Substitutional cobalt on the molybdenum site (CoMo) (site 1 of 2) in beta′-MoO$_3$ [P2$_1$/c] (1 in 8) was studied in PBEsol (remark: doubtful: the cell isn't fully relaxed), where its net spin moment of the cell equals 3 μB and its largest spin moment on one atom equals 1.312 μB.
Substitutional lithium on the mercury site (LiHg) in HgCd$_2$Mg$_3$S$_6$ [P3m1] (1 in 4) was studied in HSE06 (remark: doubtful), where its net spin moment of the cell equals 0.000 μB and its largest spin moment on one atom equals 0.000 μB.